Computed values

α-silicon nitride, antimony substituting for silicon (Sb_Si) (site 2 of 2), 1 in 12 by PBEsol -> total spin magnetic moment of the cell 0.998 μ_B, largest on-site spin moment 0.221 μ_B
Zn2HfSnO6 in R3, silver substituting for zinc (Ag_Zn) (site 1 of 2), 25% Ag by PW91 -> total spin magnetic moment of the cell 1 μ_B, largest on-site spin moment 0.343 μ_B
InAl2P2As in P3m1, silicon substituting for arsenic (Si_As), 1 in 9 by PBEsol (remark: doubtful) -> total spin magnetic moment of the cell 0.479 μ_B, largest on-site spin moment 0.046 μ_B
HfZr3O8 in Amm2, neutral zirconium vacancy defect (Vac_Zr) (site 1 of 2), 24-atom cell by LDA -> total spin magnetic moment of the cell 0.002 μ_B, largest on-site spin moment 0.001 μ_B
CdZn5STe5 in P3m1, In substituting for Cd, 1 in 4 by PBEsol+D3(BJ) (remark: doubtful: the moment doesn't fit the electron count, so bands are partly filled on this k-mesh) -> total spin magnetic moment of the cell 0.574 μ_B, largest on-site spin moment 0.068 μ_B
HfZrSi2O8 in I-4, neutral Si vacancy (site 2 of 2), 60-atom cell by r2SCAN -> total spin magnetic moment of the cell 4 μ_B, largest on-site spin moment 0.722 μ_B
Si3Ge2Sn in P3m1, As substituting for Ge (next to 4 Si), under +1% of biaxial strain in the (0001) plane (on the ordered crystal's own axes), 1 in 8 by PBEsol (remark: doubtful) -> total spin magnetic moment of the cell 0.293 μ_B, largest on-site spin moment 0.018 μ_B
zirconium titanate in P2/c, neutral zirconium vacancy defect (Vac_Zr), 36-atom cell by PBEsol -> total spin magnetic moment of the cell 0.000 μ_B
boron nitride, carbon substituting for nitrogen (C_N) in a sheet, 1 in 16 by r2SCAN -> total spin magnetic moment of the cell 1 μ_B, largest on-site spin moment 0.234 μ_B
AgCuS in Pnma, Mn substituting for Cu, 25% Mn by PBE -> total spin magnetic moment of the cell 3.929 μ_B, largest on-site spin moment 3.807 μ_B
Sc2GeSiO7 in Cm, nitrogen substituting for oxygen (N_O) (site 3 of 5), 14.3% N by AM05 -> total spin magnetic moment of the cell 1 μ_B, largest on-site spin moment 0.531 μ_B
yttrium nitride in P6_3/mmc, neutral yttrium vacancy defect (Vac_Y), 48-atom cell by AM05 (remark: doubtful: the moment doesn't fit the electron count, so bands are partly filled on this k-mesh) -> total spin magnetic moment of the cell 0.553 μ_B, largest on-site spin moment 0.036 μ_B
In4Se3S in P3m1, neutral indium-on-sulfur antisite defect (In_S), 32-atom cell by LDA (remark: doubtful) -> total spin magnetic moment of the cell 0.000 μ_B, largest on-site spin moment 0.000 μ_B
α-cesium chloride, neutral chlorine vacancy defect (Vac_Cl), 32-atom cell by PBEsol -> total spin magnetic moment of the cell 1.002 μ_B, largest on-site spin moment 0.011 μ_B
YSc2N3 in I4/mmm, carbon substituting for nitrogen (C_N) (next to 5 Sc and 1 Y), 1 in 15 by r2SCAN -> total spin magnetic moment of the cell 1 μ_B, largest on-site spin moment 0.309 μ_B
rhombohedral perovskite BiAlO3, lead substituting for bismuth (Pb_Bi), 1 in 8 by LDA -> total spin magnetic moment of the cell 0.929 μ_B, largest on-site spin moment 0.242 μ_B